Calculated properties

Calculations on Ir(Ru) Σ11 (113)/[1-10] symmetric tilt grain boundary, fcc Ir host with Ru at the boundary (one solute atom per 0.86 nm²) with r²SCAN (remark: not checked against measurements) yield a solute energy at the most stable free-surface site on either side of the fracture, relative to substitutional solution in bulk Ir (negative = segregates) of -0.05 eV.